r2SCAN+rVV10 predicts that BePH3 (C2, No. 5) has a mean atomic volume of 13 Å³/atom.
r2SCAN meta-GGA gives dinickel germanide (P63/mmc, No. 194) a Re(ε) at 633 nm of -1.1 and an imaginary permittivity ε″ at 633 nm of 14.
r2SCAN meta-GGA predicts that CaCN2 (R-3m) has a dE_g/dP of 44.3 meV/GPa, a calculated slope of E_g versus the natural logarithm of volume of -3.11 eV and a K of 70.2 GPa.
r2SCAN meta-GGA predicts that Y3IrAu2Zn3 (P-62m, No. 189) (remark: metallic, and in good metals electrons carry most of the heat) has a B/G of 3.48, a compressional wave velocity of 3.74 km s⁻¹, a transverse acoustic velocity of 1.71 km s⁻¹, a mean sound velocity v_m of 1.92 km s⁻¹, a θ_D of 210 K and a minimum lattice thermal conductivity κ_min of 0.54 W/mK.
r2SCAN meta-GGA gives SrMg4Ga4 (P42/nmc) a mean Bader basin volume V_Bader of Sr of 22.8 Å3, a mean Bader basin volume V_Bader of Mg of 7.7 Å3 and a mean Bader basin volume V_Bader of Ga of 37.7 Å3.
r2SCAN+rVV10 predicts that C15H19ClO3 (P-1, No. 2) has a hole mass m_h at 2 degrees from [101] of 36 mₑ.
r2SCAN+rVV10 gives C9H7NaO7 (P-1, No. 2) a H 1s orbital occupancy per atom of 0.5, an occupied H 1s band centre relative to the VBM of -6.37 eV, a C 2p orbital occupancy per atom of 2.5, an occupied C 2p band centre relative to the VBM of -4.87 eV, an O 2p orbital occupancy per atom of 4.8 and an occupied O 2p band centre relative to the VBM of -3.49 eV.
r2SCAN meta-GGA gives YNi4Ga2Al (R-3m) a bulk elastic modulus of 129 GPa.
r2SCAN meta-GGA predicts that Ta3W13 (Amm2, No. 38) has a (ρλ)_max (worst transport axis) of 13.2 ×10⁻¹⁶ Ω m².
r2SCAN meta-GGA gives La2CuGaAl6 (P4mm) a reflectance at a wavelength of 450 nm of 56 %, a reflectance at a wavelength of 550 nm of 60 %, a reflectance at a wavelength of 633 nm of 61 % and a reflectance at a wavelength of 650 nm of 61 %.
r2SCAN+rVV10 gives RbLaSiSe4 (P21, No. 4) a VB1–VB2 splitting of 0.12 eV.
r2SCAN meta-GGA predicts that YPtGe2 (Immm) (remark: metallic, and in good metals electrons carry most of the heat) has a B/G of 2.10, a compressional wave velocity of 4.66 km s⁻¹, a transverse acoustic velocity of 2.52 km s⁻¹, a mean sound velocity v_m of 2.81 km s⁻¹, a θ_D of 312 K and a minimum lattice thermal conductivity κ_min of 0.75 W/mK.